Simulation summary

Q: What does GGA-PBEsol give for Ba2AgZn4Ge3 [P-4m2]?
A: The density of states within about 0.4 eV of the Fermi level is 0.343 states/eV per atom.

Task: estimate the SCAN+rVV10 result for a MoAl2(001) slab [Cmcm, no. 63] (film 11.0 angstroms in thickness) (remark: doubtful: it includes the strain energy of another functional's geometry).
Answer: surface energy 2.6 J/m2

Task: estimate the r²SCAN result for PtPdAuBi [F-43m] (remark: doubtful).
Answer: density of states within about 0.4 eV of the Fermi level 0.359 states/eV per atom

Q: What does OFR2 give for L12 VRh3?
A: The density of states within about 0.4 eV of the Fermi level is 0.733 states/eV per atom.

Task: estimate the LDA result for a sheet of sodium hexachlorozirconate (Na2ZrCl6) [R-3, no. 148] (N = 2 layers).
Answer: calculated band gap 3.6 eV

Q: What does r²SCAN give for the point defect Si_P in Ga2AlN2P [P63mc, no. 186] (1 out of 6)?
A: The lattice constant a is 3.347 Å, the lattice constant c is 16.88 Å, the mean distance from the doped site to its 4 nearest neighbours is 2.275 Å and the change in volume per atom is -0.101 %.

Task: estimate the HSE result for a La8CuSn2(010) slab [P-1, no. 2] (film 12.9 angstroms in thickness).
Answer: work function 3.2 eV

Task: estimate the GGA-PBEsol result for the neutral point defect v_Nb in NbSi [P213, no. 198] (Si-rich case, periodic cell with 32 atoms).
Answer: formation energy 2.7 eV